Calculated properties

- intermetallic BaLa4 (I4/mmm, #139), (1 0 1) slab, t_film = 7.3 Å: PBEsol density of states within about 0.2 eV of the Fermi level 1.725 states/eV per atom
- NaScS2 (R-3m), Se substituting for S, 1 in 14: HISS calculated widest gap near the Fermi level 3.190 eV, calculated gap between filled and empty levels 3.190 eV